First-principles data

When Al on C's site next to Ge on C's site in C in Fd-3m (charge +1, atom: Ge with 3 C at 1.82 Å and 1 Al at 2.25 Å, part of the defect) is calculated with r2SCAN ΔSCF (remark: such values missed their lab check; one k-point can split like atoms by about 0.3 eV), the Ge 2p core-level binding energy shift relative to substitutional Ge on the C site in charge state 0 is 1.16 eV, the Ge 2p BE shift due to initial-state effects, relative to the Ge-on-C defect at q = 0 is 1.24 eV and the final-state component of the Ge 2p CLS (vs. Ge_C with q = 0) is -0.08 eV.

We ran HSE06 on r2SCAN+rVV10 geometries on Sc,P-codoped polar orthorhombic Hf0.5Zr0.5O2 (Pca2₁) with 3.12% Sc and 3.12% P on the cation sites (stress-free, one quasi-random Hf15Zr15ScPO64 cell, uniform polarization reversal with oxygen crossing the cation planes, through Pbcm) (remark: not checked against measurements) and found that its switching barrier Eb is 184.2 meV per formula unit.